## lanthanum yttrium ruthenium antimonide (LaYRu4Sb4) [C2/m, monoclinic], -0.75% axial strain in the [001] direction
GGA-PBE results
lattice parameter a: 11.93 angstrom
b: 4.453 angstrom
c lattice constant: 8.801 angstrom
density ρ: 8.549 g/cc
mean nearest-neighbour distance: 2.744 angstrom
min. Ru–1NN distance: 2.563 angstrom

## intermetallic TaNbMo3 [Cm, monoclinic], +2% axial strain in the [010] direction
GGA-PBEsol results
lattice parameter a: 10.01 angstrom
b: 3.240 angstrom
c lattice constant: 7.062 angstrom
density ρ: 11.46 g/cc
mean nearest-neighbour distance: 2.744 angstrom
min. Ta–1NN distance: 2.760 angstrom

## Ti2V2Mn2FeCo [P4mm]
GGA-PBEsol results
lattice parameter a: 4.072 angstrom
c lattice constant: 5.768 angstrom
density ρ: 7.333 g/cc
mean nearest-neighbour distance: 2.470 angstrom
min. Co–1NN distance: 2.494 angstrom
maximum first-shell Co–neighbour separation r_max: 2.990 angstrom

## H2 O3 Te1 [P1, triclinic], 10 GPa
GGA-PBEsol results
lattice parameter a: 3.912 angstrom
b: 5.012 angstrom
c lattice constant: 5.490 angstrom
density ρ: 5.702 g/cc
mean nearest-neighbour distance: 1.250 angstrom
min. H–1NN distance: 1.006 angstrom
measured: H2 O3 Te1 (phase not stated) at ambient pressure: density = 3 g/cm³ (298 K)

## Ag1 Sb1 Se2 [P3m1, trigonal], 6 GPa
GGA-PBEsol results
lattice parameter a: 4.556 angstrom
c lattice constant: 5.720 angstrom
density ρ: 6.259 g/cc
mean nearest-neighbour distance: 2.574 angstrom
min. Ag–1NN distance: 2.602 angstrom
maximum first-shell Ag–neighbour separation r_max: 2.643 angstrom
measured: Ag1 Sb1 Se2 (halite, Fm-3m) at ambient pressure: density = 6.6 g/cm³

## lead zirconium oxide (PbZrO3) [Pm-3m, cubic]
LDA results
lattice parameter a: 4.108 angstrom
density ρ: 8.299 g/cc
mean nearest-neighbour distance: 2.224 angstrom
measured: a = 4.161 Å (cubic perovskite, 520 K), density = 7.9826 g/cm³ (cubic perovskite, 520 K, X-ray density from lattice constant)

## W3Ge2Si4 [I4/mmm], +2.25% biaxial strain in the (001) plane
GGA-PBEsol results
lattice parameter a: 3.312 angstrom
c lattice constant: 23.64 angstrom
density ρ: 10.37 g/cc
mean nearest-neighbour distance: 2.596 angstrom
min. Ge–1NN distance: 2.652 angstrom
maximum first-shell Ge–neighbour separation r_max: 2.717 angstrom

## PtSb2 [P-3m1]
PBE+D3(BJ) results
lattice parameter a: 3.898 angstrom
c lattice constant: 5.264 angstrom
density ρ: 10.52 g/cc
mean nearest-neighbour distance: 2.692 angstrom
measured: PtSb2 (Pa-3): density = 10.964 g/cm³ (300 K)

## Re1 Se2 Sn1 Te2 [Pm, monoclinic], 1.5 GPa
r2SCAN+rVV10 results
lattice parameter a: 5.915 angstrom
b: 3.476 angstrom
c lattice constant: 7.265 angstrom
density ρ: 8.021 g/cc
mean nearest-neighbour distance: 2.599 angstrom
min. Sn–1NN distance: 2.756 angstrom

## Hg1 Se2 Te2 Zn3 [Pmm2, orthorhombic]
r²SCAN results
lattice parameter a: 4.233 angstrom
b: 4.255 angstrom
c lattice constant: 12.07 angstrom
density ρ: 6.185 g/cc
mean nearest-neighbour distance: 2.554 angstrom
min. Hg–1NN distance: 2.682 angstrom

## lithium niobium oxide (LiNbO3) [C2/m, monoclinic], ε_biax = -0.75% in the (010) plane
GGA-PBE results
lattice parameter a: 5.052 angstrom
b: 9.788 angstrom
c lattice constant: 5.116 angstrom
density ρ: 3.937 g/cc
mean nearest-neighbour distance: 1.973 angstrom
min. O–1NN distance: 1.946 angstrom
measured: unstrained LiNbO3 (R3c): density = 4700 kg/m³ (single crystal, trigonal 3m)

## nickel indium arsenide (Ni5In2As) [Pbam, orthorhombic]
GGA-PBE results
lattice parameter a: 5.260 angstrom
b: 10.21 angstrom
c lattice constant: 4.095 angstrom